Calculated properties

orthorhombic Hf$_{0.5}$Zr$_{0.5}$O$_2$(100) film on an amorphous SiO$_2$ substrate, Zr atom (bonded to 6 O at 2.08 to 2.23 Å and 1 Cl at 2.52 Å; bonded to the added Cl; 1.5 Å into the orthorhombic Hf0.5Zr0.5O2 from the interface) at an O vacancy with added Cl (charge -1; 0.1 Å into the amorphous SiO2 from the interface) in a stack; PBEsol ΔSCF on HSE06 geometries (remark: atoms' shifts narrowly missed their lab check; one small model of the interface; the alloy is an ordered stand-in; includes a wider rearrangement of the stack; atoms move off their sites); defect-induced shift in the Zr 3d binding energy of the same atom -0.30 eV; Zr 3d chemical shift due to initial-state effects, relative to the same atom in the defect-free system -0.23 eV; final-state (screening) contribution to the Zr 3d binding energy shift relative to the same atom in the defect-free structure -0.07 eV
HfZrO$_4$ [Pc, monoclinic], oxygen self-interstitial neighboring a tantalum atom occupying a hafnium lattice site, polar orthorhombic phase, Hf and Zr in alternate (001) planes, charge +1, on the O site with 2 Zr at 2.04 to 2.16 Å and 1 Hf at 2.13 Å, atom: Zr with 8 O at 2.09 to 2.34 Å, 2.1 Å from the defect; HSE06 ΔSCF on r²SCAN geometries (remark: such values missed their lab check, which had only other elements); Zr 3d BE shift vs. pristine crystal 0.13 eV
amorphous ZrO$_2$/amorphous Al$_2$O$_3$ heterostructure, Zr atom (bonded to 5 O at 1.92 to 2.28 Å; 1.8 Å from the defect's centre; 4.5 Å into the amorphous ZrO2 from the interface) at an O vacancy (charge 0; 5.7 Å into the amorphous ZrO2 from the interface) in a stack; r²SCAN ΔSCF on HSE06 geometries (remark: atoms' shifts narrowly missed their lab check; one small model of the interface; includes a wider rearrangement of the stack); Zr 3d core-electron binding energy shift (ΔCEBE), zeroed at the interior average of the amorphous ZrO$_2$ film without the defect -1.02 eV